First-principles data

Calculations on an orthorhombic TiVSi₄(110) slab [F222] (film thickness 8.1 Å) with GGA-PBE yield an E_vac − EF of 4.1 eV.
With WC, we obtain for a B1 hafnium(III) nitride(110) slab (film thickness 9.5 Å) an E_vac − EF of 2.9 eV. In the lab, HfN (Fm-3m) shows a work function of 3.7 eV.
With HSE, we obtain for a thin film exposing the (112̄0) face of antimony arsenide (SbAs) (thickness ≈ 10 Å, Bi substituted for the outermost Sb) (remark: doubtful) an E_vac − EF of 4.3 eV.
With GGA-PBE, we obtain for a tetragonal LaNiBN(100) slab [P4/nmm] (film thickness 3.8 Å) an E_vac − EF of 2.7 eV.
Calculations on the (010) surface of TaMo [Cmmm] (14.0 Å film) with LDA yield an E_vac − EF of 4.5 eV.
With rev-vdW-DF2, we obtain for a 2D slab of monoclinic ZrPtS₂Te₂ [Pm] (2-layer) (remark: doubtful) an E_vac − EF of 4.6 eV.
Calculations on a trigonal GeSiCSn(112̄0) slab [P3m1] (film thickness 5.6 Å) with GGA-PBEsol yield an E_vac − EF of 5.0 eV.
Calculations on the (110) surface of NiRu [P4/mmm] (5.4 Å film) with GGA-PBEsol yield an E_vac − EF of 5.0 eV.
With GGA-PBE, we obtain for a trigonal NbMo₂(101̄0) slab [P3̄m1] (film thickness 7.9 Å) (remark: doubtful: the cells may differ in a second way, such as a distortion that only some of them made, so their differences needn't come from the stated change) an E_vac − EF of 4.2 eV.
With r²SCAN, we obtain for a sheet of C [R-3m] (3 layers) an E_vac − EF of 4.3 eV. In experiments on C (graphene), the work function is 4.5 eV (monolayer, undoped).
Calculations on the (100) surface of WGeSi [I4mm] (6.5 Å film) with GGA-PBE yield an E_vac − EF of 4.9 eV.
Calculations on a thin film exposing the (010) face of ordered TiSi₀.₅Ge₀.₅ (thickness ≈ 7 Å, indices referred to the ordered cell, Pd substituted for the outermost Ge) with LDA yield an E_vac − EF of 4.3 eV.
With r²SCAN, we obtain for a MgZn2-type BaMg₂(101̄0) slab (film thickness 16.8 Å) an E_vac − EF of 2.4 eV.
With PBE0, we obtain for a monoclinic W₂MoSiGe₅(001) slab [C2] (film thickness 13.5 Å) an E_vac − EF of 4.1 eV.
Calculations on the (10-11) surface of As3P [R-3m] (10.8 Å film) with GGA-PBEsol yield an E_vac − EF of 4.5 eV.
With LDA, we obtain for a thin film exposing the (010) face of Ca₂AgSi (thickness ≈ 8 Å, indices referred to the ordered cell, Cd substituted for the outermost Ag) an E_vac − EF of 3.0 eV.